orthorhombic TlCuThTe$_{3}$ [No. 63] was studied in r2SCAN+rVV10, where its nearest neighbours (Cu–Te) equals 2.64 Å, its nearest neighbours (Th–Te) equals 3.08 Å and its nearest neighbours (Tl–Te) equals 3.46 Å.
Within r2SCAN+rVV10, triclinic MoSe$_{4}$Cl [No. 2] is found to have a nearest neighbours (Se–Se) of 2.31 Å, a nearest neighbours (Mo–Se) of 2.54 Å and a nearest neighbours (Se–Cl) of 2.58 Å.
monoclinic La$_{6}$CN$_{2}$F$_{3}$ [No. 12] was studied in r²SCAN, where its resistivity times mean free path along worst axis equals 42.5 ×10⁻¹⁶ Ω m².
Within r2SCAN+rVV10, triclinic C$_{13}$H$_{15}$N$_{5}$O$_{2}$S [No. 2] is found to have a mean Bader basin volume (C) of 8.6 Å³, a mean Bader basin volume (H) of 5.9 Å³, a mean Bader basin volume (O) of 15.5 Å³, a mean Bader basin volume (N) of 14.3 Å³ and a mean Bader basin volume (S) of 31.1 Å³.
tetragonal CmAsO$_{4}$ [No. 88] was studied in r²SCAN, where its distance to the next valence band of its spin equals 0.05 eV.
Within r²SCAN, trigonal Ag$_{4}$In$_{2}$Ga [No. 156] is found to have a width of hyperbolic range of 0.00 eV and a mean interband ε2 from 800 to 2500 nm of 55.
Hf2IrGe2 [C2/m] was studied in r²SCAN, where its resistivity times mean free path along worst axis equals 38.8 ×10⁻¹⁶ Ω m².
Within r2SCAN+rVV10, rhombohedral ZrNb$_{6}$Cl$_{18}$ [No. 148] is found to have an energy above hull of 0.0 meV/atom, a cohesive energy of 4.54 eV/atom and a density of 3.48 g/cm³.
triclinic RbH$_{2}$ICl$_{8}$ [No. 2] was studied in r2SCAN+rVV10, where its mean Bader charge (Rb) equals 0.90 e, its mean Bader charge (H) equals 0.36 e, its mean Bader charge (I) equals 1.81 e and its mean Bader charge (Cl) equals -0.43 e.
Within r²SCAN, Sr2NiPdAl4 [Amm2] is found to have an elastic constant (C11) of 118 GPa, an elastic constant (C12) of 46.0 GPa, an elastic constant (C13) of 32.8 GPa, an elastic constant (C22) of 142 GPa, an elastic constant (C23) of 26.6 GPa and an elastic constant (C33) of 78.0 GPa.
orthorhombic BaNi$_{2}$As$_{4}$ [No. 71] was studied in r²SCAN, where its field gradient Vzz (Ba) equals 5.60 ×10²¹ V/m², its field gradient's asymmetry (Ba) equals 0.67, its quadrupole coupling size (Ba) equals 31.9 MHz, its highest NQR line (Ba) equals 17.1 MHz, its field gradient Vzz (Ni) equals 3.23 ×10²¹ V/m² and its field gradient's asymmetry (Ni) equals 0.91.
Within r²SCAN, orthorhombic SrCaCuGa [No. 38] is found to have a states at the Fermi level per eV per atom of its element (Sr 4d) of 0.79, a states at the Fermi level per eV per atom of its element (Ca 3d) of 0.50, a states at the Fermi level per eV per atom of its element (Cu 3d) of 0.12, a states at the Fermi level per eV per atom of its element (Ga 4s) of 0.019 and a states at the Fermi level per eV per atom of its element (Ga 4p) of 0.94.
Within r²SCAN, ScNi2Ga [P63/mmc] is found to have a unscreened plasma energy of free electrons of 4.87 eV, a least unscreened plasma energy over polarisations of 3.90 eV, a lowest plasmon of 14.28 eV, a plasmonic quality −ε1/ε2 at 633 nm of 0.28, a sunlight absorbed by an opaque piece of 40 % and a daylight through a 10 nm film of 33 %.
Within r²SCAN, orthorhombic Mg$_{8}$IrAg$_{2}$ [No. 71] is found to have a states at Fermi level with spin-orbit coupling of 0.31 per eV per atom.
Within r²SCAN, Ir2Zn2Ga [P4/mbm] is found to have a states at the Fermi level per eV per atom of its element (Ir 5d) of 0.34, a states at the Fermi level per eV per atom of its element (Zn 3d) of 0.007, a states at the Fermi level per eV per atom of its element (Ga 4s) of 0.035 and a states at the Fermi level per eV per atom of its element (Ga 4p) of 0.21.
Within r²SCAN, RhPd3Pt4 [I4/mmm] is found to have an electrons per atom (filled shells, Rh 4d) of 8.2, a band centre from the Fermi level (filled shells, Rh 4d) of -2.65 eV, an electrons per atom (filled shells, Pd 4d) of 9.2, a band centre from the Fermi level (filled shells, Pd 4d) of -2.91 eV, an electrons per atom (filled shells, Pt 5d) of 8.9 and a band centre from the Fermi level (filled shells, Pt 5d) of -3.30 eV.